First-principles data

Compound	System	Method	Remark	Shortest bond from adsorbate Cl to surface Si [Å]
atomic Cl on the Si-terminated C54-TiSi2(111) surface precovered with 18.4 Si atoms/nm²	surface cell area 1.36 nm²	rev-vdW-DF2	the surface itself rearranges; the layer rearranges into a lower form than its reference; an adsorbed state may be short-lived; the layer is metastable	2.09
atomic Cl adsorbed on bare Si(100), with buckled dimers (p(2×2))	coverage 0.85 per nm²	r2SCAN+rVV10	-	2.08
adsorbed Cl atom on the Si-terminated CoSi2(111) surface precovered with 10.8 O atoms/nm²	surface cell area 1.12 nm²	rev-vdW-DF2	the surface itself rearranges; the layer rearranges into a lower form than its reference; the layer has a lower arrangement that the search missed; may include a further rebuilding of the surface	2.08
atomic Cl adsorbed on Rh(211) precovered with 23.4 Si per nm²	1.07 nm² cell	rev-vdW-DF2	the surface itself rearranges; the layer rearranges into a lower form than its reference; an adsorbed state may be short-lived; the layer has a lower arrangement that the search missed	2.10